Calculated properties

Mg2CdZnS4 (I-42m) (-1.2% biaxial strain in the (001) plane) was studied in DFT-PBE, where its E_strained − E_unstrained equals 1.336 meV per atom and its mean biaxial stress (tension positive) equals -0.734 GPa. Within EAM (force field), Mo6W (R-3, #148) (-3% biaxial strain in the (0001) plane, other dimensions held) is found to have an E_strained − E_unstrained of 60.64 meV per atom and a mean biaxial stress (tension positive) of -22.22 GPa. Within PET-OMAD-S (machine-learned potential), PbSi4Ge5 (I-4m2, #119) (+1% biaxial strain in the (001) plane) is found to have an E_strained − E_unstrained of 1.343 meV per atom and a mean biaxial stress (tension positive) of 0.934 GPa. TiHfSr2O6 (P4/m, #83) (-1.5% uniaxial strain along [001]) was studied in DFT-PBEsol, where its E_strained − E_unstrained equals 2.846 meV per atom and its uniaxial stress (tension positive) equals -4.784 GPa. TiGeO4 (P-421m, #113) (-2.25% biaxial strain in the (001) plane, other dimensions held) was studied in DFT-r2SCAN, where its E_strained − E_unstrained equals 18.34 meV per atom and its mean biaxial stress (tension positive) equals -13.24 GPa. cubic sodium thiophosphate (+1.5% uniaxial strain along [111]) was studied in PET-MAD-S 1.6+D3(BJ) (machine-learned potential), where its E_strained − E_unstrained equals 0.102 meV per atom and its uniaxial stress (tension positive) equals 0.119 GPa. Within PET-OMAD-S (machine-learned potential), a freestanding sheet of MoWS4 (+4% biaxial strain in its plane) is found to have an E_strained − E_unstrained of 46.44 meV per atom and an avg. in-plane σ2D (tension > 0) of 6.029 N/m. Within DFT-PBE, zincblende boron nitride (+1.5% biaxial strain in the (111) plane) is found to have an E_strained − E_unstrained of 8.141 meV per atom and a mean biaxial stress (tension positive) of 14.43 GPa. Within DFT-PBE, V2GaAlSe8 (C2, #5) (+0.75% biaxial strain in the (001) plane) (remark: doubtful: it includes the strain energy of another functional's geometry) is found to have an E_strained − E_unstrained of -3.285 meV per atom. Within DFT-PBE, Zr2N2O (P21/m, #11) (+3% biaxial strain in the (001) plane, other dimensions held) is found to have an E_strained − E_unstrained of 32.05 meV per atom and a mean biaxial stress (tension positive) of 12.27 GPa. MgZnF4 (Cmmm) (-0.75% biaxial strain in the (001) plane) was studied in revPBE, where its E_strained − E_unstrained equals 0.607 meV per atom and its mean biaxial stress (tension positive) equals -1.094 GPa. Within MEAM (force field), δ-titanium mononitride (+2% uniaxial strain along [001]) is found to have an E_strained − E_unstrained of 6.716 meV per atom and a uniaxial stress (tension positive) of 10.97 GPa. Within PET-OMat-S (machine-learned potential), Sn3Ge3N8 (R3, #146) (-1.6% biaxial strain in the (0001) plane) is found to have an E_strained − E_unstrained of 5.120 meV per atom and a mean biaxial stress (tension positive) of -3.826 GPa. Within DFT-PBEsol, GaTi6As (P-6m2, #187) (+2% biaxial strain in the (0001) plane) (remark: doubtful) is found to have an E_strained − E_unstrained of 7.980 meV per atom. Within BLYP, Sc4InN5 (R-3m) (+1.6% biaxial strain in the (0001) plane) is found to have an E_strained − E_unstrained of 7.505 meV per atom and a mean biaxial stress (tension positive) of 6.382 GPa. Within CHGNet 0.3.0 (machine-learned potential), InGaO3 (Cm) (+1.6% uniaxial strain along [001], other dimensions held) is found to have an E_strained − E_unstrained of 2.348 meV per atom and a uniaxial stress (tension positive) of 3.540 GPa. Within PET-OMat-S (machine-learned potential), Ru5Si3 (Pbam, #55) (-2.4% uniaxial strain along [001]) is found to have an E_strained − E_unstrained of 6.573 meV per atom and a uniaxial stress (tension positive) of -6.598 GPa. Within DFT-PBE, Mg3CdS2Se2 (Cmm2, #35) (+1.5% biaxial strain in the (001) plane) is found to have an E_strained − E_unstrained of 1.542 meV per atom and a mean biaxial stress (tension positive) of 0.646 GPa. wurtzite aluminum nitride (-0.8% biaxial strain in the (0001) plane) was studied in PBEsol+D3(BJ), where its E_strained − E_unstrained equals 1.974 meV per atom and its mean biaxial stress (tension positive) equals -3.813 GPa. Within DFT-PBEsol, Cu2ZnO4 (I41/a) (-1% biaxial strain in the (110) plane) is found to have an E_strained − E_unstrained of 1.102 meV per atom and a mean biaxial stress (tension positive) of -1.640 GPa. Within DFT-PBE, BaTiTe2H2 (Pmm2) (+1.5% biaxial strain in the (100) plane) is found to have an E_strained − E_unstrained of 3.516 meV per atom and a mean biaxial stress (tension positive) of 1.855 GPa. Ni2CoMn (Pmmm, #47) (-3% uniaxial strain along [100]) was studied in SevenNet-l3i5 (machine-learned potential), where its E_strained − E_unstrained equals 8.013 meV per atom and its uniaxial stress (tension positive) equals -8.142 GPa. SnHf3O8 (Pmm2, #25) (+2% uniaxial strain along [100], other dimensions held) was studied in PET-OMAD-S (machine-learned potential), where its E_strained − E_unstrained equals 4.654 meV per atom and its uniaxial stress (tension positive) equals 6.631 GPa. Within PET-OMAD-S (machine-learned potential), Ba2BiTaO6 (Pmm2) (+4.5% biaxial strain in the (001) plane, other dimensions held) is found to have an E_strained − E_unstrained of 33.88 meV per atom and a mean biaxial stress (tension positive) of 5.912 GPa. Within MACE-MPA-0 (machine-learned potential), Sn8Cu3Au5 (C2/m, #12) (+0.75% biaxial strain in the (001) plane) is found to have an E_strained − E_unstrained of 0.580 meV per atom and a mean biaxial stress (tension positive) of 0.554 GPa. Within optB88-vdW, MgZnO2 (P-4m2) (+0.75% biaxial strain in the (001) plane) is found to have an E_strained − E_unstrained of 0.573 meV per atom and a mean biaxial stress (tension positive) of 0.724 GPa. Within PET-OMat-S+D3(BJ) (machine-learned potential), SnSSe (Cm, #8) (+0.8% biaxial strain in the (001) plane) is found to have an E_strained − E_unstrained of 1.174 meV per atom and a mean biaxial stress (tension positive) of 0.858 GPa. Zn3CdSe2Te2 (Pm, #6) (-2.4% biaxial strain in the (001) plane) was studied in Stillinger-Weber (force field), where its E_strained − E_unstrained equals 11.51 meV per atom and its mean biaxial stress (tension positive) equals -2.974 GPa. Within Stillinger-Weber (force field), Zn3SSeTe (P3m1, #156) (-1.5% biaxial strain in the (11-20) plane) is found to have an E_strained − E_unstrained of 4.850 meV per atom and a mean biaxial stress (tension positive) of -2.199 GPa. ZnMg5O6 (C2/m, #12) (+1% biaxial strain in the (001) plane) was studied in PET-MAD-S 1.6 (machine-learned potential), where its E_strained − E_unstrained equals 1.992 meV per atom and its mean biaxial stress (tension positive) equals 3.362 GPa. Within rev-vdW-DF2, GeBiSbTe4 (R3m, #160) (-1% biaxial strain in the (0001) plane) is found to have an E_strained − E_unstrained of 1.407 meV per atom and a mean biaxial stress (tension positive) of -0.698 GPa. Within DFT-PBEsol, TaAs2 (C2/m) (+0.8% biaxial strain in the (010) plane) is found to have an E_strained − E_unstrained of 2.281 meV per atom and a mean biaxial stress (tension positive) of 2.624 GPa.